When free-standing monolayer 1H-MoS2 with a 21.8°, S-S-bonded 5-7 tilt boundary and one adsorbed Sr atom (at its landing site) is calculated with r2SCAN+rVV10 (remark: the spin state depends on the k-mesh), the Hirshfeld spin population of Sr, N↑ − N↓ is 0.00 μ_B and the net magnetic moment (spin) is 2 μ_B.